First-principles data

Formula & Space group & System & Theory & Remark & Result \\
\hline
InAl7N8 & #8 & Zr incorporated on the Al sublattice, alloy with ordered site occupancy, 4b crystallographic site with 4 adjacent nitrogen atoms, 1.90 Å away on average & r²SCAN & - & no. of unpaired e⁻ (charge +1) 0.0; no. of unpaired e⁻ (charge 0) 1 \\
wurtzite BeO & #186 & N incorporated on the O sublattice & r²SCAN & the spin is unsure & no. of unpaired e⁻ (charge +4) 1; no. of unpaired e⁻ (charge +3) 2; no. of unpaired e⁻ (charge +2) 1; no. of unpaired e⁻ (charge +1) 2; no. of unpaired e⁻ (charge 0) 1; no. of unpaired e⁻ (charge -1) 0.0 \\
YAl3N4 & #8 & Co incorporated on the Al sublattice, alloy with ordered site occupancy, 2a crystallographic site with 4 adjacent nitrogen atoms, 1.96 Å away on average & r²SCAN & - & no. of unpaired e⁻ (charge +2) 4; no. of unpaired e⁻ (charge +1) 5; no. of unpaired e⁻ (charge 0) 4; no. of unpaired e⁻ (charge -1) 3; no. of unpaired e⁻ (charge -2) 2; μ_Co in the PAW sphere at defect charge state q = +2 2.44 Bohr magnetons \\
sapphire (Al2O3) & - & As incorporated on the O sublattice & r²SCAN & - & no. of unpaired e⁻ (charge +5) 0.0; no. of unpaired e⁻ (charge +3) 0.0; no. of unpaired e⁻ (charge +1) 0.0; no. of unpaired e⁻ (charge 0) 1; no. of unpaired e⁻ (charge -1) 0.0; μ_As in the PAW sphere at defect charge state q = 0 0.39 Bohr magnetons \\